Simulation summary

Sn2GeSSe5 (space group Cm) was studied in vdW-DF3-opt1, where its volume equals 24.2 Å³/atom.
monoclinic Y₅SiTe₅ (space group C2/m) was studied in DFT-r2SCAN, where its mean distance from Y to its 6 nearest neighbours equals 3.056 Å.
triclinic Y₃Te₂S₂ (space group P1̄) was studied in DFT (LDA), where its density of states within about 0.4 eV of the Fermi level equals 0.261 states/eV per atom.
thortveitite (Sc2Si2O7) (space group C2/m) was studied in DD-RSH-CAM, where its calculated widest gap near the Fermi level equals 8.633 eV and its calculated gap between filled and empty levels equals 8.633 eV.
Within DFT (LDA), a monoclinic MgAgF₄(0 0 1) slab (space group P2₁/c) (5.4 Å slab) is found to have a work function of 7.20 eV.
An Al substitutional on Si (AlSi) in cubic Ba₃SiO₅ (space group P4̄3m) (substituted fraction x = 1/4) was studied in DFT-PBEsol, where its substitution energy equals 2.50 eV.
Within PET-OMat-S (machine-learned potential), triclinic Hf₆RuS (space group P1̄) is found to have a shear modulus (Hill average) of 49.16 GPa, a Young's modulus (Hill average) of 130.2 GPa, a highest zone-centre vibration of the computed cell of 446.1 cm⁻¹, a Poisson's ratio (Hill average) of 0.324, a longitudinal speed of sound in a polycrystal of 3.932 km/s and a transverse speed of sound in a polycrystal of 2.006 km/s.
a monoclinic InGaAl₃As₅(0 1 0) slab (space group Cm) (4.1 Å slab) was studied in PET-OMAD-S (machine-learned potential), where its surface energy equals 0.60 J/m2.
Within DFT-HSE06, a La substitutional on Nd (LaNd) in tetragonal NdBi₂O₄I (space group P4/mmm) (substituted fraction x = 1/4) is found to have a density of states within about 0.4 eV of the Fermi level of 0.000 states/eV per atom, a net spin moment of the cell of 9 μB and a largest spin moment on one atom of 2.924 μB.
Within DFT-PBEsol, a Pb substitutional on In (PbIn) in trigonal In₂Se (space group P3̄m1) (substituted fraction x = 1/18) is found to have a density of states within about 0.4 eV of the Fermi level of 0.344 states/eV per atom.
Measurements on undoped Al2O3 (θ, C2/m) find a band gap of 7.4 eV. Within PBEsol0, a Ge substitutional on O (GeO) (site 2 of 3) in θ-Al₂O₃ (substituted fraction x = 1/36) is found to have a calculated widest gap near the Fermi level of 2.421 eV, a calculated gap between filled and empty levels of 2.326 eV, a net spin moment of the cell of 2 μB and a largest spin moment on one atom of 0.544 μB.
Within EAM (force field), rhombohedral Co₃Ni₂Cu₃ (space group R3m) is found to have a shear modulus (Hill average) of 67.76 GPa, a Young's modulus (Hill average) of 176.7 GPa, an elastic constant C11 of 269.2 GPa, an elastic constant C12 of 106.1 GPa, an elastic constant C13 of 80.16 GPa and an elastic constant C33 of 280.1 GPa.
Experimentally, undoped Cu2ZnGeS4 (stannite, I-42m) has a band gap of 2.25 eV (300 K, direct). A P substitutional on Zn (PZn) in stannite Cu₂ZnGeS₄ (substituted fraction x = 1/4) was studied in DFT-HSE06, where its calculated gap between filled and empty levels equals 0.000 eV and its calculated widest gap near the Fermi level equals 0.212 eV.
A neutral H interstitial defect (Hᵢ) in monoclinic HfTiGe₂O₈ (space group P2) (periodic cell with 24 atoms) was studied in r²SCAN+D3(BJ), where its calculated widest gap near the Fermi level equals 3.449 eV and its calculated gap between filled and empty levels equals 0.000 eV.
Within DFT-PBEsol, Ta5W6Mo (space group Immm) is found to have a calculated band gap of 0.00 eV.
Within DFT-HSE06, an orthorhombic HfTiV₂O₈(1 0 0) slab (space group Cmmm) (9.7 Å slab) (remark: doubtful) is found to have an electron affinity of 5.96 eV.